Computed values

| formula | symmetry | system | theory | remark | result |
|---|---|---|---|---|---|
| Li4Zn3 | R-3m | started as C2/m | r2SCAN | - | electronic DOS in a window of about ±0.2 eV centered on the Fermi energy 0.322 states/eV per atom; relative energy vs. the I4/mmm polymorph -65.06 meV/atom |
| Hf-Pd-Cu-In compound HfPdCuIn | F-43m, #216 | - | PBEsol | - | bulk modulus B0 152 GPa |
| Zr2CuAu3 | P4mm | - | MACE-MPA-0 (machine-learned potential) | without LO-TO splitting | highest optical phonon frequency at Γ 194 cm-1 |
| GeRh2SiSr2 | P4mm, #99 | - | PBEsol | without LO-TO splitting | highest optical phonon frequency at Γ 353 cm-1 |
| sodium tantalum oxide (NaTaO3) | Cmmm, #65 | - | PBEsol | - | conduction-band effective mass 0.48 m_0 |
| Cl | Cmce, #64 | uniaxial strain ε = +0.75% along [100] | DSH | doubtful: the step to a band edge, which was taken from another method's bands, may not hold here | theoretical band gap 6.54 eV |
| potassium tin arsenide (KSnAs) | P6_3mc, #186 | -1% biaxial strain parallel to (10-10) | PBEsol | - | hole effective mass (harmonic mean over directions) 0.303 m_0; strain energy per atom 1.099 meV/atom; mean in-plane stress σ∥ (positive = tensile) -0.557 GPa |
| lead magnesium tin sulfide (Pb2MgSnS4) | Pmm2, #25 | same cell size and shape as Pb2CdSnS4 | r2SCAN | - | average distance from each atom to its closest neighbor 2.803 Å; average Mg-site bond length (6 nearest neighbors) 2.782 Å |
| Cu-Au-In-Bi compound Cu10Au2In3Bi | Pmmm, #47 | same cell size and shape as Pd10Au2In3Bi | r2SCAN | - | average distance from each atom to its closest neighbor 2.795 Å; average Cu-site bond length (12 nearest neighbors) 2.870 Å |
| F4Nb3O8V | Pmm2, #25 | same cell size and shape as TaNb3O8F4 | evGW0@r2SCAN | - | theoretical band gap 3.32 eV |
| Li4S6SiSn | P1, #1 | uniaxial strain ε = +3% along [100] | r2SCANh | - | strong-absorption onset (α = 10 μm⁻¹) 3.760 eV; optical reflectivity at a wavelength of 589 nm 13.90 %; n at 589 nm 2.189; k (589 nm) 0.000; n at 193 nm 2.609; k (193 nm) 1.120 |
| PdNiPtSi2 | Pmc21 | -1.2% biaxial strain in the (100) plane | HSE12s+SOC | - | theoretical band gap 0.00 eV |